Simulation summary

In-site-doped In2O3 (Ia-3) with [Nb]/([Nb] + [In]) = 1.56% (4.8×10²⁰ cm⁻³), neutral dopants in a periodic supercell, site with 6 O neighbours, lattice fixed at the undoped host's r2SCAN values, site symmetry 2 / r2SCAN (remark: not checked against measurements) / change from spin-orbit coupling in the Fermi level's depth in the band (undoped host with as many electrons in rigid bands) -0.001 eV